Q: What does PBEsol give for TaVCN in P3m1?
A: The near-Fermi-level density of states (DOS, window half-width ≈ 0.2 eV) is 0.610 states/eV per atom and the Fermi velocity averaged over the Fermi surface is 3.271 10⁵ m/s.